{"formula": "reaction H3PO4 + Sn(OH)(OSnOH) → P(O)(OH)2(OSnOH) + Sn(OH)2 in aqueous solution", "case": "undissociated species, c = 1 mol/L, pure H2O as implicit solvent only", "xc": "PBE0-D3(BJ)/SMD//B3LYP-D4", "remark": "checked against only a few measurements", "reaction free energy at 25 °C [kJ mol⁻¹]": -47.8}
{"formula": "InP", "case": "complex of S at the P position and H in an interstitial position (S_P–H_i), minimum-energy configuration at every charge state", "xc": "HSE", "formation energy change ΔE_form of the defect in charge state 0 for a -1.5% hydrostatic change in cell volume [meV]": 38, "formation energy change ΔE_form of the defect in charge state 0 for a +1.5% hydrostatic change in cell volume [meV]": -41, "ΔEf at -2% biaxial strain in the (001) plane, lowest-energy defect orientation, q = 0 [meV]": 47, "ΔEf at +2% biaxial strain in the (001) plane, lowest-energy defect orientation, q = 0 [meV]": -49, "strain-induced shift in formation energy for the lowest-energy defect orientation, uniaxial stress along [110], -1% strain, q = 0 [meV]": 7, "strain-induced shift in formation energy for the lowest-energy defect orientation, uniaxial stress along [110], +1% strain, q = 0 [meV]": -18}
{"formula": "reaction Co(Me-amd)2(g) + 2 Al(CH3)3(g) → Co(s) + 2 Al(Me-amd)(CH3)2(g) + C2H6(g)", "case": "Me-amd: N,N'-dimethylacetamidinate", "xc": "ωB97M-V with measured sublimation enthalpies", "remark": "this method missed its lab check", "reaction enthalpy at 298 K [eV]": -4.67}
{"formula": "hydroxylated (101) face of α-cristobalite SiO2 with 4.9 OH nm⁻² present as single silanols", "case": "band of the symmetric Ga-C stretch of CH3 bonded to Ga (mixed with the Ga-O stretch of O bonded to Ga and Si; motion of the slab's own bonds; 2 modes per cell) at the reacting site after the step O-SiMe3* + GaMe3 → O-GaMe2* + SiMe4 (earlier: SiMe3(NMe2) binds at O-H and loses NMe2 as HNMe2), A_cell = 1.6 nm²", "xc": "rev-vdW-DF2", "remark": "the product may have lower forms", "average length of the stretching bonds [angstrom]": 1.956}
{"formula": "homogeneous gas-phase protolytic reaction between SiHClI2 and HI producing SiHI3 and HCl", "xc": "ωB97M-V//ωB97X-D3(BJ)", "Eckart tunnelling factor κ at 100 °C for the highest TS": 1.1, "Eckart tunnelling factor κ at 200 °C for the highest TS": 1, "Eckart tunnelling factor κ at 300 °C for the highest TS": 1, "Eckart tunnelling factor κ at 400 °C for the highest TS": 1}
{"formula": "amorphous Ga-Zn oxide (Ga:Zn = 5:1)", "case": "O atom (bonded to 3 Ga; 3.02 Å from the defect) at interstitial H (charge -1; as H on metal; nearest metals Ga at 1.6 Å, Ga at 2.6 Å, Ga at 2.7 Å, Ga at 2.8 Å and Zn at 2.9 Å)", "xc": "HSE06 on r2SCAN geometries", "remark": "such values missed their lab check; a learned potential made the glass; usually not the lowest form at this charge", "nuclear quadrupole coupling constant C_Q of ¹⁷O [MHz]": 5.75}
{"formula": "bare θ-TaN(0001), ending in Ta", "case": "surface Ta atom (bonded to 3 N, and to 2 O of the adsorbate; level with the adsorbate-free surface's top heavy atom; one of 3 alike) beside reacted RuO4 (split into Ru (on Ta) and 4 × O (on Ta)), θ = 1.12 nm⁻²", "xc": "r2SCAN ΔSCF on r2SCAN+rVV10 geometries", "remark": "its lab check passed, but had no case like this; the surface is metastable, as it has a lower form; other products may be lower", "Ta 4f7/2 BE shift from the substrate signal [eV]": -0.22, "initial-state component of the Ta 4f7/2 binding energy shift with respect to the substrate line [eV]": 0.08, "ΔBE_final(Ta 4f7/2) vs. substrate peak [eV]": -0.30}
{"formula": "HF2⁻-induced rupture of the Ge–Ge bond in the model germanium cluster GeH(GeH3)(OH)-GeH3 in water with NH4⁺ present", "case": "adduct-free direct pathway, 1 M etchant as a preformed complex, 3 added explicit waters", "xc": "ωB97M-V/SMD//B3LYP-D4", "remark": "this method missed its lab check", "ΔE_elec of the reactant complex vs. separated reactants [kJ mol⁻¹]": -36.6, "electronic energy of the transition state relative to the separated reactants (Ge-F forms, Ge-Ge breaks and H transfer) [kJ/mol]": 82.2, "ΔE_elec of the product complex vs. separated reactants [kJ mol⁻¹]": -56.4}
{"formula": "decomposition of surface-bound CF2O to surface-bound CF2 and oxygen adatom on Rh(100)", "xc": "r2SCAN+rVV10//rev-vdW-DF2", "remark": "not checked against measurements", "reaction energy relative to isolated adsorbed species, without coadsorbate interactions [eV]": -0.10}
{"formula": "HfO2 (polar orthorhombic, No. 29) doped with Y and V on 3.12% and 3.12% of the cation sites respectively", "case": "cell and ions relaxed to zero stress, single Hf30YVO64 SQS cell", "xc": "r2SCAN+rVV10", "effective coordination number of Y": 6.8, "mean bond length at Y sites [angstrom]": 2.253, "effective coordination number of Hf": 6.7, "mean bond length at Hf sites [angstrom]": 2.127, "effective coordination number of V": 4.9, "mean bond length at V sites [angstrom]": 1.856}
{"formula": "bare tetragonal SrTiO3(001), TiO2-ended", "case": "ordered monolayer of the carboxylic acid C7H6O2 (R-COOH → RCOO* + H*, R = phenyl, H* on a surface anion), 3.3 molecules per square nanometre, with 1 in the computational cell", "xc": "optB88-vdW on rev-vdW-DF2 geometries", "remark": "this kind of calculation missed its lab check; such changes were mostly too negative", "change in work function after coating, taken as the vacuum-level step with band bending neglected [eV]": -1.16}
{"formula": "amorphous In-Ga oxide (In:Ga = 1:1)", "case": "O atom (neighbours In at 2.08 Å (which has 5 O), In at 2.10 Å (6 O), In at 2.13 Å (5 O); 2.38 Å from the defect) at an O vacancy (charge +2; the missing O was bonded to 3 In and 1 Ga; nearest metals In at 2.1 Å, Ga at 2.2 Å, In at 2.3 Å, In at 2.6 Å and Ga at 3.4 Å)", "xc": "r²SCAN", "remark": "not checked against measurements; a learned potential made the glass; without the cell's charged background, about 0.2 eV higher per unit of positive charge; with the core hole its sign may differ", "O 1s BE shift (initial state only) vs. mean O BE of the defect-free film [eV]": 0.19, "initial-state chemical shift of the O 1s XPS binding energy from the same atom's defect-free value [eV]": 0.91}
{"formula": "4H-CSi", "case": "Ru at the Si position (RuSi), 4H polytype, charge -1, spin 1/2, on the hexagonal site of Si, about Cs symmetry, nucleus: C with 4 Si at 1.88 to 1.90 Å, 4.77 Å from the atom with the most spin, mean of 2 alike", "xc": "DD-PBE0 on HSE06 geometries", "isotropic ¹³C hyperfine coupling constant [MHz]": 20.6, "b(¹³C) (where A∥ = a + 2b) [MHz]": 1.76, "Voronoi atomic spin population ρ [electrons]": 0.019}
{"formula": "dissociation of adsorbed CO into C* and O* on Co/Si-terminated CoSi(100) precovered with 3.4 CO nm⁻²", "case": "lateral cell area: 1.17 nm²", "xc": "RPBE//rev-vdW-DF2", "remark": "not checked against measurements; the surface itself rearranges", "reaction energy relative to isolated adsorbed species, without coadsorbate interactions [eV]": 1.89}
{"formula": "SeZn", "case": "H in an interstitial position (H_i), total spin moment of 0 μB in the +1 charge state and 1 μB in the 0 charge state", "xc": "DD-r2SCAN", "remark": "one charge is never the lowest (negative U)", "mass-weighted atomic displacement between the relaxed +1 and 0 charge states [amu^½ Å]": 8.18, "maximum ionic displacement between the +1 and 0 charge states [angstrom]": 2.38}
{"formula": "MFM capacitor at V = 0 (film: Pca21 ZrO2 (111), both electrodes: Ru (0001))", "case": "6 cation planes thick, hcp Ru strained to fit the film, abrupt single-domain model, polarization counted from cubic fluorite, with 1/2 H added for each outermost cation at its top interface, polarized toward the top interface", "xc": "LDA on r2SCAN+rVV10 geometries", "remark": "not checked against measurements", "out-of-plane E-field in the film (negative if depolarizing) [MV/cm]": 0.5}
{"formula": "Pd2Si", "sg": "#189", "case": "interstitial Al (Al_i) diffusion", "xc": "PBEsol on r2SCAN geometries", "remark": "not checked against measurements; a lower path may be missing", "activation energy for migration in the [001] direction [eV]": 3.48, "upper bound on the 3D migration barrier [eV]": 3.75, "solution energy at the highest saddle point, relative to bulk Al [eV]": 2.89}
{"formula": "Si–O bond scission by H3PO4(aq) in the SiF3-OB(OH)2 cluster model of borosilicate glass", "case": "plus 3 explicit H2O, etchant conc. 1 M, proceeding associatively", "xc": "LC-ωPBE-D3(BJ)/SMD//B3LYP-D4", "remark": "this method missed its lab check", "free-energy difference at 25 °C (first intermediate, an adduct, minus separated reactants) [kJ mol⁻¹]": -2.7}
{"formula": "lone W adatom on the Ti-alloyed Cu(111) surface, with Ti in 25% of top-layer sites", "xc": "r2SCAN+rVV10", "remark": "the adatom is metastable, as it's lower once it enters or rearranges the surface; the added element's arrangement is assumed", "adatom–Cu bond length (shortest) at the most stable site [angstrom]": 2.26, "height above the topmost atom of the clean surface at the most stable adsorption site [angstrom]": 1.40, "Bader partial charge at the energetically preferred site [e]": -0.33, "magnitude of the adatom's Hirshfeld magnetic moment (spin only) at the lowest-energy site [μB]": 0.02}
{"formula": "GaN", "sg": "#186", "case": "Ga recoil, wurtzite phase, primary knock-on atom with 4 N nearest neighbors, 192-atom simulation cell, T = 0 K, initial velocity toward one of them ~3° off the bond, 3° from the vector to a nearest neighbor and 108° from the c-axis, aimed 0.1 Å wide of the N atom 1.9 Å ahead", "xc": "r2SCAN molecular dynamics", "maximum excursion d_max of the primary knock-on atom (PKA) following a recoil of 29.7 eV [angstrom]": 3.99}
{"formula": "amorphous In-Ga-Zn oxide (In:Ga:Zn = 2:1:3)", "case": "Zn atom (with a share of the trapped electrons; neighbours O at 1.93, 2.00 and 2.01 Å; nearest metal In at 2.52 Å; 1.86 Å from the defect) at an O vacancy (charge 0; the missing O was bonded to 3 In and 1 Zn; nearest metals In at 1.7 Å, Zn at 1.9 Å, In at 2.5 Å, In at 2.6 Å and In at 3.2 Å)", "xc": "LAK on r2SCAN geometries", "remark": "such values missed their lab check; a learned potential made the glass; includes a lasting rearrangement of the glass", "⁶⁷Zn quadrupole coupling C_Q (eQV_zz/h) [MHz]": 15.6, "electric-field-gradient (EFG) asymmetry η": 0.20}
{"formula": "trisilylamine adsorbed on bare bixbyite Y2O3(111)", "case": "coverage 0.52 per nm², reacted: split into Si2NH6 (on Y) and SiH3 (on O), 1 Si-N bond opened", "xc": "r2SCAN+rVV10", "remark": "not checked against measurements; other products may be lower", "reactive adsorption energy relative to the gas-phase molecule (negative = exothermic) [eV]": -2.72}
{"formula": "Ge(100)-(2×1), with one H on each dimer atom", "case": "etch step (*Ge)2(*GeH)Ge(CH3) + H2O(g) → (*Ge)2Ge(CH3)(OH) + *GeH2 (H2O breaking the Ge-Ge dimer bond), 1.28 nm² cell", "xc": "transition-state theory on RPBE//r2SCAN+rVV10", "remark": "r2SCAN+rVV10 missed its lab check on barriers", "log10 of the reaction rate per free site in s⁻¹ from the gas phase at 1 Torr and 25 °C": -24.4, "log10 of the reaction rate per free site in s⁻¹ from the gas phase at 1 Torr and 250 °C": -12.8, "log10 of the reaction rate per free site in s⁻¹ from the gas phase at 1 Torr and 600 °C": -6.6}
{"formula": "monoclinic HfO2", "sg": "P21/c", "case": "Nb on Hf's site next to Si on Hf's site, net spin 1 μB at charge 0 and 2 μB at charge -1, in a metastable form at charge -1", "xc": "r2SCAN + one-dimensional multiphonon theory with HSE06 coupling", "remark": "from an extrapolated curve; such values missed their lab check badly, and real capture can be far faster", "direct non-radiative multiphonon capture cross-section for electrons at room temperature, defect initially in charge state 0 [cm²]": 2e-15}
{"formula": "transition state for diffusion of N into the Al-terminated θ-CuAl2(001) surface", "case": "N overlayer of 5.5 nm⁻² (4/cell), least-bound adatom between its lowest-energy sites at depth ≤ 2.15 Å and at 2.15–5 Å, the rest remaining on the surface", "xc": "rev-vdW-DF2", "max. host atom displacement (combined effect of all N in the cell) [angstrom]": 1.07, "energy needed to deform the host lattice to accommodate all N atoms in the cell [eV]": 1.96}
{"formula": "InN (P63mc) with S on 1.39% of the N sites (4.5×10²⁰ cm⁻³)", "case": "periodic array of neutral dopants, at the undoped r2SCAN lattice, no spin-orbit coupling", "xc": "LAK on r2SCAN geometries", "remark": "not checked against measurements", "rms electron–impurity matrix element times supercell volume at momentum transfer 0.37 Å⁻¹, 0.90 eV from the band edge [eV Å³]": 29}
{"formula": "amorphous InGaZnO_x (In/Ga/Zn molar ratio 2/1/1)", "case": "O atom (bonded to 3 In, 1 Ga and 1 Zn at 1.90 to 2.60 Å), pristine, quenched model 8", "xc": "HSE06 on r2SCAN geometries", "remark": "such values missed their lab check; a learned potential made the glass; the sign means little, as η is near 1", "nuclear quadrupole coupling constant C_Q of ¹⁷O [MHz]": 1.65}
{"formula": "cubic La2O3", "sg": "Ia-3", "case": "W on La's site, on the 24d site with 6 O neighbours at a mean 2.45 Å", "xc": "r²SCAN", "remark": "this charge state isn't settled", "closest tungsten–oxygen distance, charge state -2 [angstrom]": 1.96, "W off-site displacement, q = -2 [angstrom]": 0.91}
{"formula": "reaction of the OH⁻ anion with SiF3–OSiH3 (model compound for SiO2) that cleaves the Si–O linkage in water", "case": "plus 4 explicit H2O, etchant conc. 1 M, proceeding associatively", "xc": "r2SCAN-D4/SMD//B3LYP-D4", "remark": "this method missed its lab check; in ωB97M-V/SMD it lies below a neighboring minimum, so is no barrier from that side", "free energy of the third transition state (2 hydrogen transfers) relative to the isolated reactants at 25 °C [kJ mol⁻¹]": -28.5, "Gibbs free energy of the fourth transition state (H transfer) relative to the separated reactants at 25 °C [kJ mol⁻¹]": -29.3}
{"formula": "SiH4 adsorbed on Si-terminated TaSi2(10-12) precovered with 15.7 F per nm²", "case": "lateral cell area: 1.53 nm²", "xc": "RPBE//rev-vdW-DF2", "remark": "the same calculation in rev-vdW-DF2 missed its lab check on clean surfaces; the surface itself rearranges; the layer rearranges into a lower form than its reference; an adsorbed state may be short-lived; it may split as it lands; the layer has a lower arrangement that the search missed; the search may have missed a lower arrangement of the layer; may include a further rebuilding of the surface; the clean surface was searched harder than the layer; it binds differently on the clean surface", "adsorption energy difference from the bare surface (positive if weaker) [eV]": 0.38}
{"formula": "amorphous indium-zinc oxide (1:5 In:Zn)", "case": "12 In atoms, pristine, quenched model 5", "xc": "r²SCAN", "remark": "not checked against measurements; a learned potential made the glass", "standard deviation of per-atom In 1s binding-energy shifts in the initial-state approximation [eV]": 0.29, "minimum initial-state ΔBE(In 1s) referenced to the average BE [eV]": -0.53, "ΔBE_max(In 1s) (initial-state approximation, referenced to the site average) [eV]": 0.50}
{"formula": "adsorbed SiH3N(CH3)2 on the Ni-terminated δ-phase Ni2Si(100) slab (lattice parameters b < a < c) with a preadsorbed N(CH3)2 coverage of 3.8 nm⁻²", "case": "lateral cell area: 1.05 nm²", "xc": "RPBE//rev-vdW-DF2", "remark": "a rough estimate, and no saddle; the path's top lies elsewhere", "adlayer penetration energy, referenced to the gas-phase molecule [eV]": 1.75}